Simulation summary

formula  symmetry  system  theory  remark  result
BaCo6As4  I4/mmm  (101) surface, 3.7 Å film  GGA-PBEsol  doubtful  electronic DOS in a window of about ±0.2 eV centered on the Fermi energy 1.041 states/eV per atom; spin polarization near EF 6.62 %; largest local spin magnetic moment μ_spin 1.310 Bohr magnetons
Al3 Cu2 Pd1 Sc1 Zr2  Amm2  Cd at the Pd position, sublattice concentration 1/4  GGA-PBEsol  -  electronic DOS in a window of about ±0.4 eV centered on the Fermi energy 0.613 states/eV per atom
LiRhSe2  P-3m1  (10-10) surface, 9.8 Å film  N12  -  specific surface energy 0.71 J/m^2
(11-20)-oriented cadmium monosulfide surface  R3m  d_slab = 6.2 Å  HSE  -  mean nearest-neighbour distance 2.481 Å; height difference between the highest and lowest nuclei in the film 4.405 Å; smallest interatomic separation 2.447 Å